Formula, Symmetry, System, Theory, Result
BaAl2SnO6, I-42m, -, rigid-ion Morse (force field), lowest optical phonon at the zone centre (negative if imaginary) -154.1 cm⁻¹
Ru2TaTi, "P4/mmm, #123", "uniaxially strained by +2% along [001], zero transverse strain", DFT-PBE, lowest optical phonon at the zone centre (negative if imaginary) 107.3 cm⁻¹
SrC2-I, -, "uniaxially strained by +3% along [110], zero transverse strain", DFT-r2SCAN, "energy relative to the unstrained cell 4.800 meV/atom; uniaxial stress, positive in tension 2.528 GPa"
VMoS3Te, "P3m1, #156", +1.2% biaxial strain parallel to (0001), DFT (LDA), largest spin moment on one atom 0.132 μB